With hybrid DFT (HSE06), we obtain for a Rh dopant on a Hf site (RhHf) in monoclinic HfO₂ (charge +1, spin 1, about C1 symmetry, nucleus: O with 1 Rh at 2.09 Å and 3 Hf at 2.17 to 2.30 Å, 2.09 Å from the atom with the most spin) a ¹⁷O Fermi contact term of -2.54 MHz, an electron–nuclear dipolar coupling constant T for ¹⁷O (A∥ = A_iso + 2T) of -2.68 MHz, a ¹⁷O quadrupolar coupling constant CQ of -4.40 MHz, an EFG asymmetry (Vxx − Vyy)/Vzz of 0.27, a spin density integrated over the atom's Voronoi cell of 0.018 electrons and a site-projected net spin of s character (PAW sphere) of 0.001 electrons.